We ran r²SCAN on an In atom (neighbours O at 2.16, 2.18, 2.19 and 2.33 Å; H at 1.73 Å; nearest metal In at 3.16 Å; 1.73 Å from the defect) at interstitial H (charge -1; as H on metal; nearest metals In at 1.7 Å, Ga at 3.1 Å, Ga at 3.5 Å, Zn at 3.7 Å and Ga at 3.7 Å) in low-density amorphous structure of InGaZnO$_4$ at 5.24 grams per cubic centimetre (remark: such values missed their lab check, which had only other elements; a learned potential made the glass; usually not the lowest form at this charge; the sign means little, as η is near 1) and found that its ¹¹⁵In quadrupole coupling C_Q (eQV_zz/h) is -454 MHz and its quadrupolar asymmetry parameter η$_Q$ is 0.98.
We ran rev-vdW-DF2//r2SCAN+rVV10 on the reaction BuCCH → C6H9* + H* (by C-H scission, opening one of the surface's Si-O bonds; BuCCH = 1-hexyne) on methylated amorphous SiO2 (a model of SiOCH), with 2.8 Si-CH3 and 1.4 OH per nm² (1.45 nm² cell) (remark: r2SCAN+rVV10 missed its lab check on barriers; one patch of a glass that a learned potential made; the slab may have a lower form) and found that its surface reaction barrier starting from the adsorbed state is 2.40 eV and its transition-state energy referenced to the reactants at infinite separation is 1.67 eV.